Simulation summary

Within r2SCAN on HSE06 geometries, the Cu_i-Si_Hf complex in baddeleyite-type HfO2 (charge +2, spin 1/2, about C1 symmetry, nucleus: Cu with 5 O at 1.91 to 2.24 Å, 1 Si at 2.52 Å and 1 Hf at 2.74 Å, part of the defect and with the most spin) (remark: not checked against measurements) is found to have a copper-63 quadrupolar coupling constant of 47.0 MHz.
An O atom (in C2H6ClO3Si; bonded to O and C; accepting an H bond from O) of the adsorbed product of the step O-SiMe2Cl* + O3 → O-SiMeCl(OOOMe)* (earlier: SiMe2Cl2 binds at O-H and loses Cl as HCl) on hydroxylated α-cristobalite SiO2(101) (single silanols, 4.9 OH/nm²) (coverage = 0.61/nm2) was studied in PBEsol ΔSCF on r2SCAN+rVV10 geometries (remark: its lab check passed, but had no case like this; the product may have lower forms; less sure, as electrons probably drifted into a level that the hole pulls down), where its O 1s binding energy (referenced to the vacuum level of the adsorbate-free surface, calibrated to one measured line) equals 540.05 eV and its O 1s CLS relative to the substrate component equals 2.11 eV.